Calculated properties

Crystal	Case	Functional	Remark	XPS chemical shift of Hf 4f7/2 from the substrate component [eV]
clean monoclinic HfO2(-111) slab	surface Hf atom (bonded to 6 O, and to F of the adsorbate; 1.1 Å below the adsorbate-free surface's top heavy atom) beside intact adsorbed ClF3, 0.76 nm⁻² coverage	HSE06 ΔSCF on r2SCAN+rVV10 geometries	its lab check passed, but had no case like this; at best metastable, as a reacted form is lower; less sure for a transition metal in a compound	0.31